Calculated properties

Zr6NiC4 [#63]; r²SCAN; ε1 at 633 nm: 3.7; imaginary part of the dielectric function at 633 nm: 13
La2SbTe [#59]; r2SCAN+rVV10; ε1 at 633 nm: 8.2; imaginary part of the dielectric function at 633 nm: 5.2
DyS2 [#129]; r²SCAN; ε1 at 633 nm: -0.45; imaginary part of the dielectric function at 633 nm: 1.3
La2Ir3CuGa4 [#115]; r²SCAN; ε1 at 633 nm: -0.16; imaginary part of the dielectric function at 633 nm: 17
NbNiB [#63]; r²SCAN; ε1 at 633 nm: 5.0; imaginary part of the dielectric function at 633 nm: 26
La2MgAl3 [#194]; r²SCAN; ε1 at 633 nm: -1.2; imaginary part of the dielectric function at 633 nm: 29
ZnGa14Sn [#123]; r²SCAN; ε1 at 633 nm: -60; imaginary part of the dielectric function at 633 nm: 20
MgZr2Au [#99]; r²SCAN; ε1 at 633 nm: -6.9; imaginary part of the dielectric function at 633 nm: 26
L12-ordered AgAu3; r²SCAN; ε1 at 633 nm: -13; imaginary part of the dielectric function at 633 nm: 1.9
SrAg5 [#191]; r²SCAN; ε1 at 633 nm: -15; imaginary part of the dielectric function at 633 nm: 6.4
Ni6GaAs [P4/mmm]; r²SCAN; ε1 at 633 nm: -16; imaginary part of the dielectric function at 633 nm: 29
Zn2InGa2 [#139]; r²SCAN; ε1 at 633 nm: -45; imaginary part of the dielectric function at 633 nm: 35
Ba3Pd2Ge4 [#12]; r²SCAN; ε1 at 633 nm: 1.2; imaginary part of the dielectric function at 633 nm: 9.5
TiRuPdAl [#99]; r²SCAN; ε1 at 633 nm: 8.7; imaginary part of the dielectric function at 633 nm: 19
Mg2Ni3Ga2 [#166]; r²SCAN; ε1 at 633 nm: -8.2; imaginary part of the dielectric function at 633 nm: 14
Y6InSi2Te3 [#12]; r2SCAN+rVV10; ε1 at 633 nm: 4.3; imaginary part of the dielectric function at 633 nm: 9.5
Sr2PdAu3Sb4 [#115]; r2SCAN+rVV10; ε1 at 633 nm: 4.1; imaginary part of the dielectric function at 633 nm: 13
MnRu4Al3 [#47]; r²SCAN; ε1 at 633 nm: -2.2; imaginary part of the dielectric function at 633 nm: 13
ErCuSn [#194]; r²SCAN; ε1 at 633 nm: -6.0; imaginary part of the dielectric function at 633 nm: 17
TiCoSi [P-62m]; r²SCAN; ε1 at 633 nm: 14; imaginary part of the dielectric function at 633 nm: 30
Pd5ZnAl4 [#123]; r²SCAN; ε1 at 633 nm: -9.0; imaginary part of the dielectric function at 633 nm: 2.5
G-phase Ti6Ni16Ge7; r²SCAN; ε1 at 633 nm: -2.6; imaginary part of the dielectric function at 633 nm: 23
CuTa4Se8 [P63/mmc]; r²SCAN; ε1 at 633 nm: 11; imaginary part of the dielectric function at 633 nm: 3.5
Zr3Cu4Zn2 [#164]; r²SCAN; ε1 at 633 nm: -1.3; imaginary part of the dielectric function at 633 nm: 16